First-principles data

Compound, System, Functional, Remark, ²⁷Al isotropic hyperfine coupling constant [MHz], ²⁷Al dipolar hyperfine coupling b (A_∥ = a_iso + 2b) [MHz]
w-AlN, "substitutional vanadium impurity at the Al site, charge 0, spin 1, about C3v symmetry, nucleus: Al with 4 N at 1.88 to 1.90 Å, 3.05 Å from the atom with the most spin, mean of 3 alike", PBEsol on HSE06 geometries, the isotropic part lacks core polarization, 11.2, 0.79